DFT results

[r2SCAN meta-GGA] amorphous phase of In-Ga-Zn-O with 4:1:1 cation stoichiometry, In atom (bonded to 6 O; 2.68 Å from the defect) at interstitial H (charge -1; as a hydroxyl; nearest metals Ga at 2.5 Å, Ga at 2.5 Å, In at 2.6 Å, In at 2.7 Å and In at 2.8 Å) (remark: not checked against measurements; a learned potential made the glass; the structure isn't a minimum in HSE06; metals trap two of the electrons, and in HSE06 such forms are almost never as stable as charge +1; without the cell's charged background, about 0.2 eV higher per unit of positive charge; with the core hole its sign may differ): In 1s XPS binding energy shift (initial-state approximation) referenced to the mean of all In sites in the defect-free film = 0.36 eV, In 1s binding energy shift without final-state effects, relative to the same atom in the absence of the defect = 0.37 eV